Calculations on neutral Ag$_\text{i}$ in Ag$_{2}$CaSr$_{2}$ (P4/mbm) (30-atom supercell, elemental reference states) with DFT-HSE06 (remark: doubtful: it includes the strain energy of another functional's geometry) yield a formation enthalpy of 0.60 eV.
Calculations on neutral v$_\text{Cl}$ in VCrCsCl$_{6}$ (P312) (27-atom supercell, elemental reference states) with WC (remark: doubtful: it includes the strain energy of another functional's geometry) yield a formation enthalpy of 2.97 eV.
Calculations on neutral Au$_\text{i}$ in AuAsTe$_{4}$ (C2/m) (36-atom supercell, elemental reference states) with vdW-DF3-opt2 (remark: doubtful: it includes the strain energy of another functional's geometry) yield a formation enthalpy of 1.50 eV.
Calculations on neutral V$_\text{In}$ in magnesium indium selenide (MgIn$_{2}$Se$_{4}$) (P$\bar{4}$2m) (28-atom supercell, elemental reference states) with DFT (LDA) (remark: doubtful: it includes the strain energy of another functional's geometry) yield a formation enthalpy of 3.66 eV.
With TM, we obtain for a neutral C interstitial in Hf2AsP (R3m) (52-atom cell, from the pure elements) (remark: doubtful: it includes the strain energy of another functional's geometry) a formation enthalpy of 2.62 eV.
With DFT-PBEsol, we obtain for neutral V$_\text{Ir}$ (site 1 of 3) in CoIr$_{2}$Sc$_{3}$ (P$\bar{3}$m1) (36-atom supercell, elemental reference states) a formation enthalpy of 2.44 eV.
With DFT-PBEsol, we obtain for neutral C$_\text{i}$ in Th$_{7}$Te$_{12}$ (P$\bar{6}$) (38-atom cell, Te-rich growth conditions) a formation enthalpy of 0.85 eV.
Calculations on neutral Ag$_\text{i}$ in Ag$_{5}$F$_{3}$Br$_{2}$ (C2/m) (30-atom supercell, elemental reference states) with MACE-MPA-0+D3(BJ) (machine-learned potential) yield a formation enthalpy of 0.75 eV.
Calculations on neutral V$_\text{La}$ in HfLaNO$_{2}$ (I2$_{1}$2$_{1}$2$_{1}$) (30-atom supercell, elemental reference states) with SevenNet-l3i5+D3(BJ) (machine-learned potential) yield a formation enthalpy of 8.97 eV.
With DFT-r2SCAN, we obtain for a neutral Cl vacancy (site 1 of 3) in TlZnCl3 (Cc) (30-atom cell, from the pure elements) a formation enthalpy of 3.56 eV.
With DFT-r2SCAN, we obtain for neutral V$_\text{Ga}$ (site 1 of 2) in Ga$_{4}$Ca (P$\bar{1}$) (25-atom cell, Ga-rich growth conditions) a formation enthalpy of 0.63 eV.
Calculations on neutral Hf$_\text{Sc}$ in Pt$_{6}$HfSc (P4/mmm) (32-atom supercell, elemental reference states) with DFT-HSE06 (remark: doubtful: it includes the strain energy of another functional's geometry) yield a formation enthalpy of -0.25 eV.
With DFT-PBEsol, we obtain for neutral Mg$_\text{La}$ (site 1 of 5) in Al$_{3}$La$_{12}$Mg (P4/mmm) (32-atom supercell, elemental reference states) a formation enthalpy of -0.12 eV.
With DFT-PBEsol, we obtain for neutral O$_\text{i}$ in ordered Mg$_{0.4}$Zn$_{0.6}$S (I$\bar{4}$m2) (50-atom supercell, elemental reference states) a formation enthalpy of -0.74 eV.
With DFT-r2SCAN, we obtain for neutral V$_\text{La}$ in Pt$_{2}$Ir$_{3}$La (P6/mmm) (36-atom supercell, elemental reference states) a formation enthalpy of 6.84 eV.
With DFT-r2SCAN, we obtain for neutral V$_\text{O}$ (site 3 of 4) in gadolinium pyrosilicate (Gd$_{2}$Si$_{2}$O$_{7}$) (P2$_{1}$/c) (44-atom supercell, elemental reference states) a formation enthalpy of 6.35 eV.
With DFT-PBEsol, we obtain for a neutral Ge vacancy (site 2 of 8) in TaW2MoGe8 (Pm) (24-atom cell, from the pure elements) a formation enthalpy of 2.04 eV.
Calculations on neutral In$_\text{Ir}$ in In$_{3}$RhIr$_{2}$Mg$_{3}$ (P$\bar{6}$2m) (27-atom supercell, elemental reference states) with r²SCAN+SOC (remark: doubtful: it includes the strain energy of another functional's geometry) yield a formation enthalpy of 0.59 eV.
With DFT-HSE06, we obtain for neutral V$_\text{Se}$ in Ba$_{3}$SSe$_{2}$ (P$\bar{3}$m1) (24-atom supercell, elemental reference states) (remark: doubtful: it includes the strain energy of another functional's geometry) a formation enthalpy of 5.05 eV.
Calculations on neutral V$_\text{F}$ (2-fold site) in Pb$_{2}$CsF$_{5}$ (I4/mmm) (32-atom supercell, elemental reference states) with DFT-HSE06 yield a formation enthalpy of 5.07 eV.
With MACE-MPA-0 (machine-learned potential), we obtain for neutral V$_\text{Bi}$ in Bi$_{2}$EuO$_{4}$Br (P4/mmm) (32-atom supercell, elemental reference states) a formation enthalpy of 5.28 eV.
With DFT-HSE06, we obtain for neutral V$_\text{Pt}$ (site 3 of 3) in NiPt$_{5}$Ge$_{4}$ (Amm2) (30-atom supercell, elemental reference states) (remark: doubtful: it includes the strain energy of another functional's geometry) a formation enthalpy of 1.40 eV.
With DFT-r2SCAN, we obtain for neutral V$_\text{Nb}$ in W$_{5}$Nb$_{3}$ (Im$\bar{3}$m) (32-atom cell, Nb-rich growth conditions) a formation enthalpy of 5.12 eV.
With DFT-PBEsol, we obtain for neutral V$_\text{S}$ (4-fold site) in CuHf$_{4}$S$_{8}$ (I$\bar{4}$m2) (26-atom supercell, elemental reference states) a formation enthalpy of 3.92 eV.